LAK on r²SCAN geometries gives a Zn atom (bonded to 5 O; 3.88 Å from the defect) at an O vacancy (charge 0; the missing O was bonded to 1 In, 1 Ga and 2 Zn; nearest metals Ga at 1.5 Å, Zn at 1.8 Å, In at 2.3 Å, Zn at 2.6 Å and Ga at 3.4 Å) in amorphous InGaZnO4 (cooled at 270 K/ps) (remark: such values missed their lab check; a learned potential made the glass; the structure isn't a minimum in HSE06; includes a lasting rearrangement of the glass) a ⁶⁷Zn quadrupole coupling constant (C_Q) of 18.2 MHz.